Crystal, Space group, Case, Method, Remark, Result
Pt₁₀GeSi₄, P1̄, "Sn_Si (site 2 of 2), 1 of 8 replaced", HSE06, -, electronic density of states near the Fermi level (within about 0.4 eV) 0.173 states/eV per atom
CaSn₂Sb, P4/mmm, -, vdW-DF3-opt2, -, electronic density of states near the Fermi level (within about 0.4 eV) 0.515 states/eV per atom
Np₂Se₅, P4₂/nmc, -, TM, -, electronic density of states near the Fermi level (within about 0.4 eV) 0.896 states/eV per atom; spin polarization near EF 84.47 %; maximum spin magnetic moment on a single atom 3.369 μ_B
inverse perovskite Sm₃InN, -, "Tl_In, 1 of 8 replaced", r²SCAN, -, electronic density of states near the Fermi level (within about 0.4 eV) 1.628 states/eV per atom; spin polarization near EF 58.58 %; total spin magnetic moment of the cell 136.4 μ_B; maximum spin magnetic moment on a single atom 5.399 μ_B
Zr₅AlPb₂, C2/c, "Sn_Al, 1 of 4 replaced", v2-sregTM, -, electronic density of states near the Fermi level (within about 0.4 eV) 0.924 states/eV per atom
DyFe₄Cu₃O₁₂, Im3̄, -, PBEsol, -, electronic density of states near the Fermi level (within about 0.4 eV) 0.818 states/eV per atom; spin polarization near EF -51.16 %; maximum spin magnetic moment on a single atom 4.881 μ_B
PdIn, P6/mmm, "Tl_In (site 2 of 2), 1 of 18 replaced", r²SCAN, -, electronic density of states near the Fermi level (within about 0.4 eV) 0.388 states/eV per atom
Hf₂C, P3̄m1, -, HSE06, -, electronic density of states near the Fermi level (within about 0.4 eV) 0.493 states/eV per atom
Co7Ga, Fm-3m, "Ge substituting for Ga, 1 in 4", r²SCAN+rVV10, -, electronic density of states near the Fermi level (within about 0.4 eV) 0.766 states/eV per atom; spin polarization near EF -62.12 %; maximum spin magnetic moment on a single atom 1.903 μ_B
Zr₅Ga₄, P6₃/mcm, -, r²SCAN+SOC, -, electronic density of states near the Fermi level (within about 0.4 eV) 0.842 states/eV per atom
Ag3AsO4, P-43n, "Al substituting for Ag, 16.7% Al", r²SCAN+D3(BJ), "doubtful: the average over energy may be far from the value at the Fermi level itself, and can even change the other way", electronic density of states near the Fermi level (within about 0.4 eV) 0.266 states/eV per atom
TiWN2, P3m1, "neutral Ti vacancy (site 2 of 2), 32-atom cell", HSE06, -, electronic density of states near the Fermi level (within about 0.4 eV) 0.344 states/eV per atom